1. Ca3Cu4Si2 in #12, (010) surface plane, 8.0 Å film: optB86b-vdW work function 3.87 eV
2. tungsten digermanide in #139, (101) surface plane, 9.2 Å film: PBEsol work function 4.81 eV
3. YScPt2 in #225, (110) surface plane, 7.1 Å film: r²SCAN+SOC work function 3.52 eV
4. Ba2TaAs3, (100) film, about 13 Å thick (on the ordered crystal's own axes): HSE06 (remark: doubtful: this k-mesh is coarse for a metal) work function 2.20 eV
5. HfNb3C2N2 in Cm, (010) surface, 6.1 Å film: r²SCAN+SOC work function 4.02 eV
6. Y2Sc2AlN5 in #12, (100) surface plane, 14.1 Å film: LDA work function 3.20 eV
7. SrCuO4 in #2, (001) surface plane, 18.4 Å film: LDA+U work function 4.96 eV
8. Ba2CaReO6 in #87, (100) surface plane, 5.9 Å film: r²SCAN+SOC work function 2.36 eV